DFT results

1. Ba₂Cu₃Ag₁₄(12-32) slab (#166): r2SCAN specific surface energy 0.88 J/m²
2. MgZn₃S₄ (#215): r²SCAN+U, scaled to measurement Mn²⁺ emission energy (r2SCAN+U) 2.20 eV
3. Sc₂Te₃ (#12): r²SCAN+rVV10 bulk modulus K 35 GPa
4. Bi16Te23 (C2/m): r²SCAN+rVV10 ΔE_f -0.19 eV per atom